binary-encounter-Bethe (BEB) theory on G0W0 levels//ωB97X-D3(BJ) predicts that gaseous ZrCl4 (name: zirconium tetrachloride) (remark: not checked against measurements) has a total electron-impact ionization cross section at 200 eV of 12.8 Å², a total electron-impact ionization cross section at 500 eV of 7.38 Å² and a total electron-impact ionization cross section at 1000 eV of 4.43 Å².

binary-encounter-Bethe (BEB) theory on G0W0 levels//ωB97X-D3(BJ) gives gaseous GeH3(CF3) (name: (trifluoromethyl)germane) (remark: not checked against measurements) a total electron-impact ionization cross section at 200 eV of 7.83 Å², a total electron-impact ionization cross section at 500 eV of 4.93 Å² and a total electron-impact ionization cross section at 1000 eV of 3.08 Å².

binary-encounter-Bethe (BEB) theory on G0W0 levels//ωB97X-D3(BJ) predicts that gaseous BrF3 (name: bromine trifluoride) (remark: not checked against measurements) has a total electron-impact ionization cross section at 200 eV of 6.39 Å², a total electron-impact ionization cross section at 500 eV of 4.14 Å² and a total electron-impact ionization cross section at 1000 eV of 2.62 Å².

binary-encounter-Bethe (BEB) theory on G0W0 levels//ωB97X-D3(BJ) gives gaseous AsOF3 (name: trifluorooxoarsenic) (remark: not checked against measurements) a total electron-impact ionization cross section at 200 eV of 6.77 Å², a total electron-impact ionization cross section at 500 eV of 4.43 Å² and a total electron-impact ionization cross section at 1000 eV of 2.81 Å².